## stibnite Sb2S3 (Pnma)
r2SCAN+D3(BJ) results
effective mass of electrons: 0.41 mₑ

## Pd₃Ni₃GeSi₅ (P4mm, no. 99)
DFT-HSE06 results
N(E) within ~0.4 eV of E_F: 0.225 states/eV per atom